Computed values

With PBEsol (partly with r2SCAN force constants) + T-matrix and Boltzmann transport, we obtain for tin replacing carbon (SnC) in 3C-SiC (F4̄3m, No. 216) (q = +2, 2 unpaired spins, without phonon-carrier scattering) (remark: the same calculation in r2SCAN missed its lab check on dopants that give free carriers; the defect's scattering is probably a little low; leaves out scattering by the defect's spin or reorientation; may not be converged in the phonon mesh; rough, as it's largely extrapolated to long waves; rough, as its electronic state depends on the k-points) a lattice part of the thermal conductivity at 300 K with 1 × 10²¹ defects per cm³ of 41.9 W/m-K. With r²SCAN, we obtain for an O atom (bonded to 1 In and 2 Ga at 1.83 to 2.25 Å) in a-InGaO (In:Ga = 2:1) (pristine structure from quench run 8) (remark: such values missed their lab check; a learned potential made the glass) a ¹⁷O NMR quadrupolar coupling parameter C_Q of 5.48 MHz and an EFG tensor asymmetry of 0.31. With r2SCAN+rVV10, we obtain for the reaction Te-O + HF → Te-F + H-O of one molecule with one Te-O bond in TeO₂ glass (transition state of the reaction at one 1.89 Å bond chosen for a low-energy saddle point, where the Te under attack has 4 O neighbours and the leaving O has 2 Te, its other bond lying at 107° to this one) (remark: a learned potential made the glass; the highest of 3 saddles) a Bader effective charge of the Te being attacked of 2.34 e, an atoms-in-molecules (AIM) net charge of the leaving oxygen of -1.18 e, a Bader charge on the F atom of the molecule of -0.80 e and a partial charge (Bader) on the transferred H of 0.68 e. Calculations on a Ga atom (bonded to 5 O at 1.85 to 1.99 Å) in amorphous Ga-Zn oxide (Ga:Zn = 1:1) (defect-free, quenched sample 3) with r²SCAN (remark: such values missed their lab check; a learned potential made the glass) yield a quadrupole interaction constant C_Q of the ⁷¹Ga nucleus of -8.2 MHz and an EFG tensor asymmetry of 0.65. Calculations on interstitial Al in BN (F-43m) (charge +1, no free-carrier scattering, 1e20 defects/cm³) with PBEsol (partly with r2SCAN force constants) + T-matrix and Boltzmann transport (remark: the same calculation in r2SCAN missed its lab check on dopants that give free carriers; the defect's scattering is probably a little low; from a small supercell, whose images affect the defect strongly) yield an average phonon-defect scattering rate at 3 THz of 6.4 ns⁻¹, an average phonon-defect scattering rate at 4 THz of 44 ns⁻¹, an average phonon-defect scattering rate at 6 THz of 390 ns⁻¹, an average phonon-defect scattering rate at 8 THz of 260 ns⁻¹, an average phonon-defect scattering rate at 12 THz of 310 ns⁻¹ and an average phonon-defect scattering rate at 16 THz of 230 ns⁻¹. With r2SCAN+rVV10, we obtain for the band of the O-H stretch of weakly hydrogen-bonded OH bonded to two Zn (the higher in wavenumber of 2 such; one mode per cell) at the reacting site before the step O-MoO2Cl* + H2O → O-MoO2(OH)* + HCl (earlier: MoO2Cl2 binds at O-H and loses Cl as HCl) on a-InGaZnO₄ surface at a coverage of 6.9 OH/nm² (cell area 1.2 nm²) (remark: one small patch, and a learned potential made the glass) a ⟨d⟩ of the stretching bonds of 0.965 Å, a Cartesian force constant of the bonded pair projected onto the bond axis of 48.0 eV/Å² and a d(H···Cl) of 2.57 Å. Calculations on a free-standing (101̄0) nanofilm (thickness 1.68 nm) of Pd2 Si1 (P6̄2m, No. 189) (21-atomic-layer slab, Pd-terminated on both sides, unrelaxed spacing of 0.34 Å to the subsurface Si layer, T = 300 K, transport along [0001], projected onto atomic spheres) with r²SCAN yield a proportion of the total ballistic conductance G_bal in atomic plane 7 from the top (a plane of palladium) of 4.6 %, a proportion of the total ballistic conductance G_bal in atomic plane 8 from the top (a plane of palladium) of 4.7 %, a proportion of the total ballistic conductance G_bal in atomic plane 9 from the top (a plane of silicon) of 2.0 %, a proportion of the total ballistic conductance G_bal in atomic plane 10 from the top (a plane of palladium) of 3.7 % and a fraction of the ballistic conductance carried by layer 11 from the top (Pd/Si) of 10.3 %. Calculations on a single Ni adatom on bare β-Mo2N(001) with rev-vdW-DF2 (remark: the same calculation in r2SCAN+rVV10 missed its lab check on metal adatoms; the program warned about an electronic state) yield an adsorption energy relative to the free atom (negative = bound) of -4.359 eV. Calculations on a Zn atom (bonded to 4 O; 2.48 Å from the defect) at interstitial H (charge +1; as a hydroxyl; nearest metals Zn at 2.5 Å, In at 2.6 Å, In at 2.6 Å, Zn at 2.7 Å and In at 2.8 Å) in amorphous In-Zn oxide (In:Zn = 2:1) with r²SCAN (remark: such values missed their lab check; a learned potential made the glass) yield a zinc-67 quadrupolar coupling C_Q of 23.3 MHz and an EFG tensor asymmetry of 0.24. Calculations on the band of the rock of NH2 bonded to Si (the higher in wavenumber of 2 such; 3 modes per cell) at the reacting site after the step N-H* + HfI4 → N-HfI3* + HI on (0001)-oriented β-Si₃N₄ with 6.0 NH₂ and 6.0 NH surface species per nm² (cell area 1.5 nm²) with GGA-PBEsol (remark: not checked against measurements; the product may have lower forms) yield an IR intensity per cell with the field normal to the surface of 9.7 km/mol. With RPBE at r2SCAN's lattice, we obtain for a vacancy of O next to interstitial H in tetragonal SrTiO3 (I4/mcm) (charge +1, Cs but nearly C2v symmetry, local vibrational mode: the 3rd highest of 3, a bend or wag of H across its bonds to Ti and Ti) (remark: the perfect host has unstable modes in r2SCAN; the H fills the vacancy; may lie within the host's longitudinal optical band) a harmonic vibrational frequency (70-site supercell, single k-point) of 842 cm⁻¹. Calculations on the product complex of the gas-phase protolysis Ti(N(CH3)2)2Cl2 + HCl → Ti(N(CH3)2)Cl3 + HN(CH3)2 (singlet) with ωB97X-D3(BJ) yield a r(H–N) for the bond made in the reaction of 1.02 Å and a MBO of the H–N bond that forms in the reaction of 0.94.